[DFT (r2SCAN)] Mg5GdSb4 (#164), (10-12) surface: surface energy per unit area = 0.47 J m-2
[DFT (r2SCAN)] In6Ni4Ca (#121), (301) surface, ISPIN = 1: surface energy per unit area = 1.18 J m-2
[DFT (r2SCAN)] Dy4NiAl (F-43m), (110) surface, no spin: surface energy per unit area = 1.28 J m-2
[DFT (r2SCAN)] Ni2Mn (#141), (116) surface: surface energy per unit area = 2.11 J m-2
[DFT (r2SCAN)] KBiO2 (C2/c), (11-1) surface: surface energy per unit area = 0.30 J m-2
[r²SCAN+rVV10] AlGaZnO4 (#74), (110) surface: surface energy per unit area = 1.70 J m-2
[r²SCAN+rVV10] Si3Te2S (#164), (01-12) surface (remark: perhaps lowered by a distortion): surface energy per unit area = 0.32 J m-2
[DFT (r2SCAN)] Hg2Ge2As3P (#5), (11-1) surface: surface energy per unit area = 0.51 J m-2
[r²SCAN+U+rVV10] SnTi3O8 (#65), (110) surface: surface energy per unit area = 1.33 J m-2
[r²SCAN+rVV10] SnIn2Se (#122), (111) surface: surface energy per unit area = 0.58 J m-2
[r²SCAN+rVV10] ZnCuAgGeTe4 (#82), (100) surface: surface energy per unit area = 0.66 J m-2
[DFT (r2SCAN)] AlSrIO6 (#149), (0001) surface: surface energy per unit area = 1.09 J m-2
[DFT (r2SCAN)] Ba3Ca2Si2N6 (C2/c), (11-1) surface: surface energy per unit area = 0.76 J m-2
[DFT (r2SCAN)] RbNaPbO3 (Cmcm), (131) surface: surface energy per unit area = 0.56 J m-2
[r²SCAN+rVV10] YGa2 (P6/mmm), (11-22) surface: surface energy per unit area = 1.44 J m-2
[DFT (r2SCAN)] Fe4Ni5Zn (Pmmm), (110) surface: surface energy per unit area = 2.11 J m-2
[r²SCAN+rVV10] Bi3SbS6 (#11), (20-1) surface: surface energy per unit area = 0.36 J m-2
[DFT (r2SCAN)] Mn2ScB (#63), (041) surface: surface energy per unit area = 1.81 J m-2
[DFT (r2SCAN)] BeFeB (#63), (131) surface: surface energy per unit area = 2.49 J m-2
[DFT (r2SCAN)] Rh8Ti (#139), (211) surface: surface energy per unit area = 2.43 J m-2
[r²SCAN+rVV10] IrBa2O5 (#62), (101) surface: surface energy per unit area = 0.76 J m-2
[DFT (r2SCAN)] CuPtY (#63), (010) surface: surface energy per unit area = 1.37 J m-2
[DFT (r2SCAN)] CoMgDy4 (#216), (100) surface, ISPIN = 1: surface energy per unit area = 1.12 J m-2
[DFT (r2SCAN)] Ti3ON3 (#217), (100) surface: surface energy per unit area = 1.08 J m-2
[DFT (r2SCAN)] Ga2AgTe3I (#1), (100) surface (remark: may be polar): surface energy per unit area = 0.28 J m-2
[DFT (r2SCAN)] ZnTi2Ge3 (#38), (115) surface: surface energy per unit area = 1.33 J m-2
[r²SCAN+rVV10] LiSiBO4 (#82), (100) surface: surface energy per unit area = 1.39 J m-2
[r²SCAN+rVV10] BaZn(CO3)2 (R-3), (10-14) surface: surface energy per unit area = 0.47 J m-2
[DFT (PBEsol)] Cd5Au2Ca (#71), (110) surface: surface energy per unit area = 0.74 J m-2
[DFT (r2SCAN)] Zn3NaCsO4 (#8), (201) surface: surface energy per unit area = 0.52 J m-2
[DFT (PBEsol)] AlTa6Sb (#200), (221) surface: surface energy per unit area = 2.20 J m-2
[DFT (r2SCAN)] Nb2ThC2 (#15), (10-1) surface: surface energy per unit area = 1.48 J m-2